Crystal & Symmetry & System & Theory & Remark & Result \\
\hline
Mg3Y2Cu (10-10) surface & P63/mmc, #194 & 5.1 Å slab & SG4 & doubtful & density of states within about 0.2 eV of the Fermi level 1.162 states/eV per atom \\
MgMoN2 & P63/mmc & Lu substituting for Mg, 1 in 8 & rVV10 & doubtful: it includes the strain energy of another functional's geometry & substitution energy 0.5 eV \\